Simulation summary

According to PBE, MgZn2S2Se (No. 156) has a bulk modulus B of 60 GPa.